solute Ru atom at the [001] symmetric tilt CSL boundary Σ17(410) in fcc Cu, one solute per 0.79 nm² of boundary area
functional: GGA-PBEsol
remark: the same calculation in r2SCAN missed its lab check
solute segregation energy to the lowest-energy site from a substitutional site in bulk Cu (negative if bound): -0.21 eV